Computed values

surface reaction BH3(ads) + F(ads) → BH2(ads) + HF(ads) on Rh(111) bearing 11.9 preadsorbed F per nm², 1.01 nm² cell by r2SCAN+rVV10//rev-vdW-DF2 (remark: the same calculation in rev-vdW-DF2 missed its lab check on clean surfaces' barriers; an adsorbed state may be short-lived; only an estimate, as no saddle converged; the slab's lower magnetic state isn't used) -> reverse activation energy relative to the separately adsorbed products 2.55 eV
O interstitial in 4:1:1 (In:Ga:Zn) amorphous In-Ga-Zn oxide, at a site where it rests at charge 0 as a peroxide ion, with O bonded to Ga at 2.00 Å, In at 2.26 Å, Zn at 2.30 Å, and O bonded to Zn at 1.99 Å, Ga at 2.03 Å, In at 2.28 Å by DD-PBE0 (remark: a learned potential made the glass; not checked against measurements, and a related check on crystals missed; one site in one model; includes a lasting rearrangement of the glass) -> trap depth E_c − E_t (0/2-) 1.37 eV, trap level E_t − E_v (0/2-) 1.74 eV
4H-polytype SiC(000-1) with a single H on each top C atom, after it has adsorbed 2.0 HCl per nm², 0.98 nm² cell by r2SCAN+rVV10 (remark: a rebuilt layer, which a real surface needn't reach; on the hexagonally stacked one of this polytype's two terraces) -> average Bader charge, before surface modification, on surface C atoms that receive 1 added H -2.89 e, ⟨q_Bader⟩ after modification, surface C coordinated by 1 added H -2.15 e, mean d(C–Si) of intact back bonds, pre-modification, surface C receiving 1 added H 1.884 Å, mean d(C–Si) of intact back bonds, post-modification, surface C with 1 added H 1.867 Å
niobium disilicide (P6222), freestanding [0001]-oriented nanowire, 0.48 nm in diameter,, 8 atoms per repeat, as Nb3Si5 by PBEsol on rescaled r2SCAN geometries (remark: not checked against measurements; partly reconstructed from the ideal cut) -> energy per atom relative to the bulk crystal at 0 K (excess atoms referenced to Nb metal) 1.710 eV atom⁻¹, surface energy per nominal area at 0 K (excess atoms referenced to Nb metal) 2.24 J/m2
titanium monosilicide (Pnma), point defect Ta_{Si} by r2SCAN (remark: not checked against measurements) -> defect formation energy of dissolved Ta, chemical potentials fixed by bulk Ta and bulk Si 3.53 eV
monoclinic HfO2 (P21/c), interstitial W, net spin 1 μB at charge -3 and 0 μB at charge -4 by HISS (remark: one charge is never the lowest (negative U); such values missed their lab check) -> Franck–Condon shift d_FC in charge state -3, from the geometry of charge state -4 0.90 eV, dimensionless Huang–Rhys coupling constant S for the defect relaxing in charge state -3 from its charge -4 geometry 40, ħΩ (charge -3, -3/-4 configuration coordinate) 17 meV, Franck–Condon shift d_FC in charge state -4, from the geometry of charge state -3 1.23 eV, dimensionless Huang–Rhys coupling constant S for the defect relaxing in charge state -4 from its charge -3 geometry 60, ħΩ (charge -4, -3/-4 configuration coordinate) 17 meV
bare θ-TaN(0001), ending in Ta, ordered monolayer of the thiol C10H5F17S (R-SH → RS* + ½ H2, R = 1H,1H,2H,2H-perfluorodecyl), 3.36 molecules per nm², 1 per cell by rev-vdW-DF2 (remark: not checked against measurements) -> φ (uncoated substrate) 5.26 eV
[WO3(C9H6NO)(OH)]²⁻ anion in water, distorted octahedral, singlet, ligand bound by 1 phenolic O and 1 ring N; ligand, in any protonation state: 8-hydroxyquinolinate by ωB97M-V/SMD//B3LYP-D4 with no outer waters -> highest occupied orbital eigenvalue ε_H -7.654 eV, E_LUMO (possibly a diffuse state) 0.337 eV, gas-to-solution transfer energy (continuum solvent model) -906.1 kJ/mol, dipole moment μ about the centre of mass 19.40 D
amorphous In-Ga-O with In:Ga = 1:2, In atom (bonded to 5 O and 1 H; to 6 O without the defect; 1.98 Å from the defect) at an O vacancy holding two H (charge +2; as one H on metal and a hydroxyl; the missing O was bonded to 1 In and 2 Ga; nearest metals Ga at 1.9 Å, In at 2.2 Å, Ga at 2.5 Å, Ga at 2.8 Å and Ga at 3.6 Å) by LAK on r2SCAN geometries (remark: such values missed their lab check, which had only other elements; a learned potential made the glass) -> C_Q(¹¹⁵In) -126 MHz
NiF2 surface with (110) orientation, reaction Ni* + 2 F* + 2 Zn(C2H5)2(g) → Ni vacancy + Ni(C2H5)2(g) + 2 ZnF(C2H5)(g) at a top Ni atom (originally bonded to 5 F), 1.20 nm² cell by HSE06-D3(BJ)//r2SCAN+rVV10 (remark: r2SCAN+rVV10 missed its lab check on which materials etch) -> energy change of the overall reaction per etched atom 4.90 eV
(CH3)2NNH2(ads) on Co(0001) by detailed balance with unit sticking on r2SCAN+rVV10//rev-vdW-DF2 (remark: the same calculation in rev-vdW-DF2 missed its lab check on binding energies) -> log₁₀ of the desorption rate coefficient in s⁻¹ at 200 °C 2.5, log₁₀ of the desorption rate coefficient in s⁻¹ at 300 °C 5.1, log₁₀ of the desorption rate coefficient in s⁻¹ at 400 °C 6.9
HfZrO4 (Pc), Au on Hf's site, net spin 1 μB at charge -2 and 0 μB at charge -3 by HSE06 + one-dimensional multiphonon theory (remark: it has rearranged away from the named sites; one vibration describes it poorly; depends on where the coupling is taken; such values missed their lab check badly, and real capture can be far faster) -> electron capture cross-section σ_n at 300 K via direct multiphonon emission, defect charge q = -2 before capture 2.1e-21 cm², electron capture cross-section σ_n at 150 K via direct multiphonon emission, defect charge q = -2 before capture 9.9e-23 cm², electron capture cross-section σ_n at 450 K via direct multiphonon emission, defect charge q = -2 before capture 1.5e-20 cm², electron trapping coefficient at 300 K via direct multiphonon emission, trap charge state -2 prior to capture 1.9e-14 cm³/s, E_σ for electron capture near 300 K, initial charge state q = -2 0.12 eV